{"formula": "amorphous InGaZnO4", "case": "In atom (neighbours O at 2.12, 2.15, 2.24 and 2.44 Å; nearest metal Ga at 2.96 Å; 2.63 Å from the defect) with the most spin in its sphere at an O vacancy holding one H (charge 0; as H on metal; the missing O was bonded to 1 Ga and 2 Zn; nearest metals Ga at 1.7 Å, Zn at 2.1 Å, In at 2.6 Å, Zn at 3.0 Å and Zn at 3.4 Å)", "xc": "HSE06 on r2SCAN geometries", "remark": "not checked against measurements; a learned potential made the glass; this method's Ga and In couplings were 30 to 70% too small in two measured radicals; the isotropic part lacks core polarization; this form is never the stable one in HSE06", "¹¹⁵In Fermi contact hyperfine coupling [MHz]": 7978, "principal hyperfine parameter A_ii of ¹¹⁵In (smallest in magnitude) [MHz]": 7899, "¹¹⁵In hyperfine interaction along the principal axis of second-strongest coupling [MHz]": 7907, "strongest principal hyperfine coupling to the indium-115 nucleus [MHz]": 8128}